DFT results

La2RuPt3Al4 in P-4m2
functional: DFT-r2SCAN
interband ε2 at 3 eV: 8.4
interband ε2 at 5 eV: 6.5

Br8In3MnRb3 in R-3m
functional: r²SCAN+U+rVV10 shifted to the HSE06 gap
RI (long-wavelength limit): 1.87
electronic contribution to the dielectric constant: 3.49
real refractive index (589 nm): 1.94
Δn(λ → ∞): 0.044
optical anisotropy Δn (589 nm): 0.051
Abbe's number: 16

BiScZr2 in Cmcm
functional: DFT-r2SCAN
Fermi-level density of states: 0.92 per eV per atom

α-C4CoN6
functional: DFT-r2SCAN
magnetic moment: 0.27 μ_B/atom